First-principles data

Within r²SCAN+rVV10, a neutral F vacancy in rutile NiF2 (P42/mnm) (24-atom cell, Ni-rich) (remark: doubtful: it includes the strain energy of another functional's geometry) is found to have a ΔE$_{f}$ of 2.07 eV.

Within MACE-MPA-0 (machine-learned potential), $\mathrm{V_{Al}}^{0}$ (next to 1 In and 3 Se) in a sheet of ordered Al$_{0.5}$In$_{0.25}$Ga$_{0.25}$Se (32-atom supercell, referenced to the pure elements) is found to have a ΔE$_{f}$ of 1.65 eV.

$\mathrm{V_{Ga}}^{0}$ in spinel MgGa$_{2}$O$_{4}$ (Fd$\bar{3}$m) (28-atom supercell, referenced to the pure elements) was studied in PBE, where its ΔE$_{f}$ equals 8.85 eV.

Within PBE+D3(BJ), a neutral Se vacancy (site 1 of 5) in Pt3SSe5 (P3m1) (36-atom cell, from the pure elements) is found to have a ΔE$_{f}$ of 2.03 eV.

Within PBE+D3(BJ), $\mathrm{W_{Mo}}^{0}$ (site 2 of 2) in ordered W$_{0.5}$Mo$_{0.5}$S$_{1.5}$Te$_{0.5}$ (P3m1) (48-atom supercell, referenced to the pure elements) is found to have a ΔE$_{f}$ of 0.15 eV.

Within r2SCAN, $\mathrm{Vac_{Nb}}^{0}$ in VNbC$_{2}$ (P$\bar{6}$m2) (36-atom supercell, referenced to the pure elements) (remark: doubtful: it includes the strain energy of another functional's geometry) is found to have a ΔE$_{f}$ of 3.93 eV.

Within PBEsol, a neutral Fe vacancy in tetragonal Fe2B (I4/mcm) (24-atom cell, B-rich) is found to have a ΔE$_{f}$ of 1.73 eV.

$\mathrm{Sn_{Si}}^{0}$ (next to 1 Si and 3 Sn) in SnSi$_{4}$C (P3m1) (biaxially strained by -1.6% in the (0001) plane (ordered-cell indices), supercell of 24 atoms, chemical potentials of the pure elements) was studied in LDA (remark: doubtful: it includes the strain energy of another functional's geometry), where its ΔE$_{f}$ equals 0.51 eV.

Within WC, a neutral As vacancy (site 2 of 3) in In3Ga3PAs5 (Pmm2) (24-atom cell, from the pure elements) (remark: doubtful: it includes the strain energy of another functional's geometry) is found to have a ΔE$_{f}$ of 2.52 eV.

Within vdW-DF-cx, $\mathrm{V_{Si}}^{0}$ (site 3 of 4) in TiNbSi$_{4}$ (Amm2) (30-atom supercell, referenced to the pure elements) (remark: doubtful: it includes the strain energy of another functional's geometry) is found to have a ΔE$_{f}$ of 0.68 eV.

A neutral Cu interstitial in NaInO2 (R-3m) (28-atom cell, from the pure elements) was studied in LDA (remark: doubtful: it includes the strain energy of another functional's geometry), where its ΔE$_{f}$ equals 3.53 eV.

Within PBE, a neutral O interstitial in Cu2O (Pn-3m) (24-atom cell, O-rich) is found to have a ΔE$_{f}$ of 0.16 eV.

$\mathrm{V_{In}}^{0}$ in cubic InN (supercell of 32 atoms, under nitrogen-rich conditions) was studied in vdW-DF-cx (remark: doubtful: it includes the strain energy of another functional's geometry), where its ΔE$_{f}$ equals 6.19 eV.

Within PBE+D3(BJ), a neutral P vacancy in Al2AsP (P-4m2) (64-atom cell, from the pure elements) (remark: doubtful: it includes the strain energy of another functional's geometry) is found to have a ΔE$_{f}$ of 4.27 eV.

Within MACE-MPA-0 (machine-learned potential), $\mathrm{V_{Al}}^{0}$ (site 1 of 4) in Ag$_{3}$Al$_{5}$ (Amm2) (supercell of 32 atoms, under aluminum-rich conditions) is found to have a ΔE$_{f}$ of 0.45 eV.

A neutral P-on-Al antisite in GaAlP2 (P-4m2) (32-atom cell, from the pure elements) was studied in MACE-MPA-0 (machine-learned potential), where its ΔE$_{f}$ equals 2.68 eV.